Computed values

Q: What does CCSD(T)//PBE0-D3(BJ) give for the gas-phase reaction Rh(acac)(cod) + H2 → RhH(cod) + Hacac (acac: acetylacetonato, cod: 1,5-cyclooctadiene) (remark: not checked against measurements; the saddle lies below the separated products; oxidative addition wasn't searched)?
A: The activation enthalpy at 298 K (one step, from separated reactants) is 121.2 kJ/mol.

Q: What does ωB97M(2)//PBE0-D3(BJ) give for the gas-phase reaction Si3H8 + NH3 → SiH2(SiH3)(NH2) + SiH4 (remark: not checked against measurements; the barrier from the reactants' complex may be much higher)?
A: The activation enthalpy at 298 K (one step, from separated reactants) is 156.2 kJ/mol.

Q: What does ωB97M-V//PBE0-D3(BJ) give for the gas-phase reaction WO2Br2 + H2 → WO2HBr + HBr (remark: not checked against measurements)?
A: The activation enthalpy at 298 K (one step, from separated reactants) is 147.8 kJ/mol, the Gibbs energy of activation at 298 K and 1 bar (one step, from separated reactants) is 180 kJ/mol, the Gibbs energy of activation at 500 K and 1 bar (one step, from separated reactants) is 203 kJ/mol and the Gibbs energy of activation at 700 K and 1 bar (one step, from separated reactants) is 227 kJ/mol.

Q: What does PW6B95-D3(BJ)//ωB97X-D3(BJ) give for the gas-phase reaction CH3CH2OH + cyclo[OSiH2OSiH2] → CH3CH2OSiH2OSiH2OH (second reactant: a molecular model of a siloxane ring of two Si; surface modeled: silica) (remark: not checked against measurements)?
A: The activation enthalpy at 298 K (from separated reactants, singlet path) is 21.3 kJ/mol.

Task: estimate the CCSD(T)//PBE0-D3(BJ) result for the gas-phase reaction Se(OEt)2 → Se(OH)(OEt) + C2H4 (remark: not checked against measurements).
Answer: activation enthalpy at 298 K (one step) 245.7 kJ/mol

Q: What does PBE0-D3(BJ)//ωB97X-D3(BJ) give for the gas-phase silylation InCl3 + SiHCl3 → In(SiCl3)Cl2 + HCl (remark: not checked against measurements)?
A: The activation enthalpy at 298 K (from separated reactants, singlet path) is 127.5 kJ/mol.

Task: estimate the PBE0-D3(BJ) result for the gas-phase reaction Rh(allyl)(chd) + NH3 → Rh(NH2)(chd) + propene (chd: 1,3-cyclohexadiene) (remark: not checked against measurements; the saddle lies below the separated products; the barrier from the reactants' complex may be much higher).
Answer: activation enthalpy at 298 K (one step, from separated reactants) 67.6 kJ/mol and activation entropy at 298 K and 1 bar (one step, from separated reactants) -147 J/(mol K)

Q: What does PW6B95-D3(BJ)//ωB97X-D3(BJ) give for the gas-phase protolysis Ir(acac)(cod) + N2H4 → Ir(NH2NH)(cod) + Hacac (Hacac: acetylacetone (enol), acac: acetylacetonate, cod: 1,5-cyclooctadiene) (remark: the same calculation in ωB97M-V missed its lab check on activation energies; the saddle lies below the separated products)?
A: The activation enthalpy at 298 K (from separated reactants, singlet path) is 77.5 kJ/mol.

Q: What does ωB97M(2)//PBE0-D3(BJ) give for the gas-phase reaction Sc(Me-amd)Cp2 → Sc(CH3)Cp2 + CH3NCNCH3 (Me-amd: N,N'-dimethylacetamidinate) (remark: the same calculation in ωB97M-V missed its lab check on main-group barriers; the saddle lies below the separated products; a bond opens before this saddle, over an unknown barrier)?
A: The activation enthalpy at 298 K (one step) is 246.2 kJ/mol.

Task: estimate the PBE0-D3(BJ)//ωB97X-D3(BJ) result for the gas-phase reaction Si(CH3)3(OCH3) + SiH(OSiH3)3 → Si(CH3)3(Si(OSiH3)3) + CH3OH (second reactant: a molecular model of a hydride; surface modeled: silica) (remark: not checked against measurements).
Answer: activation enthalpy at 298 K (from separated reactants, singlet path) 250.4 kJ/mol

Q: What does ωB97M-V//ωB97X-D3(BJ) give for the gas-phase proton-transfer reaction Co(CH2CHCH2)(CO)3 + HCOOH → Co(HCOO)(CO)3 + CH3CHCH2 (remark: this method missed its lab check on activation energies)?
A: The activation enthalpy at 298 K (from separated reactants, triplet path) is 62.7 kJ/mol.

Task: estimate the PW6B95-D3(BJ)//ωB97X-D3(BJ) result for the reaction SiH2Cl2(g) + Si2H6(g) → SiH3SiHCl2(g) + SiH4(g) (remark: not checked against measurements).
Answer: activation enthalpy at 298 K (from separated reactants, singlet path) 227.9 kJ/mol

Q: What does PBE0-D3(BJ)//ωB97X-D3(BJ) give for the gas-phase protolysis SiH3N(CH3)2 + CH3OH → SiH2(N(CH3)2)(OCH3) + H2 (remark: the same calculation in ωB97M-V missed its lab check on activation energies)?
A: The activation enthalpy at 298 K (from separated reactants, singlet path) is 101.0 kJ/mol.

Task: estimate the ωB97M-V//ωB97X-D3(BJ) result for the reaction TaCl5(g) + SiH4(g) → Ta(SiH3)Cl4(g) + HCl(g) (remark: not checked against measurements).
Answer: activation enthalpy at 298 K (from separated reactants, singlet path) 146.1 kJ/mol

Task: estimate the r2SCAN-D4//ωB97X-D3(BJ) result for the gas-phase reaction Ru(chd)(CO)2 + SiH3OH → RuH(OSiH3)(chd)(CO)2 (second reactant: a molecular model of a lone silanol, in its smallest model; surface modeled: silica; chd: 1,3-cyclohexadiene) (remark: not checked against measurements).
Answer: activation enthalpy at 298 K (from separated reactants, singlet path) 65.8 kJ/mol

Q: What does PBE0-D3(BJ) give for the gas-phase reaction TiCp2Me2 + SiH4 → TiCp2HMe + SiH3Me (remark: not checked against measurements)?
A: The activation enthalpy at 298 K (one step, from separated reactants) is 104.5 kJ/mol and the activation entropy at 298 K and 1 bar (one step, from separated reactants) is -171 J/(mol K).

Task: estimate the PW6B95-D3(BJ)//ωB97X-D3(BJ) result for the gas-phase abstraction RhCl3 + CH3 → RhCl2 + CH3Cl (remark: the same calculation in ωB97M-V missed its lab check on activation energies; a ground state's spin is unsure).
Answer: activation enthalpy at 298 K (from separated reactants, quartet path) -61.6 kJ/mol

Q: What does CCSD(T)//PBE0-D3(BJ) give for the gas-phase reaction Zn(N(CH3)2)(C2H5) → ZnH(N(CH3)2) + C2H4 (remark: the same calculation in ωB97M-V missed its lab check on main-group barriers)?
A: The activation enthalpy at 298 K (one step) is 200.1 kJ/mol.

Q: What does CCSD(T)//PBE0-D3(BJ) give for the gas-phase reaction MoO2Cl2 + H2 → MoO2HCl + HCl (remark: not checked against measurements)?
A: The activation enthalpy at 298 K (one step, from separated reactants) is 145.6 kJ/mol.

Task: estimate the CCSD(T)//PBE0-D3(BJ) result for the gas-phase reaction Ir(acac)(CO)2 + H2 → IrH(CO)2 + Hacac (acac: acetylacetonato) (remark: not checked against measurements; the saddle lies below the separated products; oxidative addition wasn't searched).
Answer: activation enthalpy at 298 K (one step, from separated reactants) 135.9 kJ/mol

Q: What does ωB97M-V//PBE0-D3(BJ) give for the gas-phase reaction Pt(MeCp)Me3 + NH3 → Pt(MeCp)Me2(NH2) + CH4 (remark: not checked against measurements; the barrier from the reactants' complex may be much higher)?
A: The activation enthalpy at 298 K (one step, from separated reactants) is 206.8 kJ/mol, the Gibbs energy of activation at 298 K and 1 bar (one step, from separated reactants) is 252 kJ/mol, the Gibbs energy of activation at 500 K and 1 bar (one step, from separated reactants) is 283 kJ/mol and the Gibbs energy of activation at 700 K and 1 bar (one step, from separated reactants) is 313 kJ/mol.

Q: What does CCSD(T)//PBE0-D3(BJ) give for the gas-phase reaction MoBr4 + SiH4 → MoHBr3 + SiH3Br (remark: not checked against measurements; oxidative addition wasn't searched)?
A: The activation enthalpy at 298 K (one step, from separated reactants) is 94.1 kJ/mol.

Q: What does PBE0-D3(BJ)//ωB97X-D3(BJ) give for the gas-phase reaction SiCl(CH3)3 + Si(OOH)(OSiH3)3 → Si(CH3)3(OOSi(OSiH3)3) + HCl (second reactant: a molecular model of a hydroperoxide; surface modeled: silica) (remark: not checked against measurements)?
A: The activation enthalpy at 298 K (from separated reactants, singlet path) is 96.4 kJ/mol.

Task: estimate the r2SCAN-D4//ωB97M-V result for the gas-phase reaction Zr(vinyl)4 → ZrH(vinyl)3 + C2H2 (remark: not checked against measurements; the saddle lies below the separated products).
Answer: activation enthalpy at 298 K (one step) 160.7 kJ/mol

Task: estimate the r2SCAN-D4//PBE0-D3(BJ) result for the gas-phase reaction MoO2(acac)2 → MoO2(CH3C(O)CHC(CH2)O) + Hacac (Hacac: acetylacetone (enol), acac: acetylacetonate) (remark: the same calculation in ωB97M-V missed its lab check on main-group barriers; the saddle lies below the separated products).
Answer: activation enthalpy at 298 K (one step) 157.9 kJ/mol

Q: What does PW6B95-D3(BJ)//ωB97X-D3(BJ) give for Ru(CO)4 + Si2H6 → Ru(SiH3)2(CO)4 (gas phase, oxidative addition) (remark: the same calculation in ωB97M-V missed its lab check on activation energies)?
A: The activation enthalpy at 298 K (from separated reactants, singlet path) is -17.6 kJ/mol.

Q: What does ωB97M-V//ωB97X-D3(BJ) give for the protolytic ligand substitution of TaCl5(g) with (CH3)3CNH2(g) that produces Ta((CH3)3CNH)Cl4(g) and releases HCl(g) (remark: this method missed its lab check on activation energies)?
A: The activation enthalpy at 298 K (from separated reactants, singlet path) is 27.0 kJ/mol.

Task: estimate the ωB97M-V//PBE0-D3(BJ) result for the gas-phase reaction SiMe3(OMe) + HF → SiMe3F + MeOH (remark: not checked against measurements; the barrier from the reactants' complex may be much higher).
Answer: activation enthalpy at 298 K (one step, from separated reactants) 65.9 kJ/mol, Gibbs energy of activation at 298 K and 1 bar (one step, from separated reactants) 111 kJ/mol, Gibbs energy of activation at 500 K and 1 bar (one step, from separated reactants) 142 kJ/mol and Gibbs energy of activation at 700 K and 1 bar (one step, from separated reactants) 174 kJ/mol

Q: What does PW6B95-D3(BJ)//ωB97X-D3(BJ) give for the gas-phase oxidative addition RhCl(PF3) + SiH2Cl2 → Rh(SiH2Cl)Cl2(PF3) (remark: the same calculation in ωB97M-V missed its lab check on activation energies)?
A: The activation enthalpy at 298 K (from separated reactants, triplet path) is 16.6 kJ/mol.

Task: estimate the ωB97M-V//PBE0-D3(BJ) result for the gas-phase reaction Zn(OtBu)2 + H2S → Zn(OtBu)(SH) + tBuOH (remark: not checked against measurements; the reactants first form a complex; the barrier from the reactants' complex may be much higher).
Answer: activation enthalpy at 298 K (one step, from separated reactants) -15.4 kJ/mol, Gibbs energy of activation at 298 K and 1 bar (one step, from separated reactants) 32 kJ/mol, Gibbs energy of activation at 500 K and 1 bar (one step, from separated reactants) 65 kJ/mol and Gibbs energy of activation at 700 K and 1 bar (one step, from separated reactants) 98 kJ/mol

Q: What does ωB97M-V//ωB97X-D3(BJ) give for the bimolecular gas-phase abstraction step O + SiH(CH3)3 → SiH(CH2)(CH3)2 + OH (remark: this method missed its lab check on activation energies)?
A: The activation enthalpy at 298 K (from separated reactants, triplet path) is 16.5 kJ/mol.

Task: estimate the PBE0-D3(BJ)//ωB97X-D3(BJ) (ωB97X-V for some structures) result for the gas-phase oxidative addition MoCp(CO)(NO) + SiH2Cl2 → Mo(SiH2Cl)CpCl(CO)(NO) (remark: the same calculation in ωB97M-V missed its lab check on activation energies).
Answer: activation enthalpy at 298 K (from separated reactants, singlet path) -70.1 kJ/mol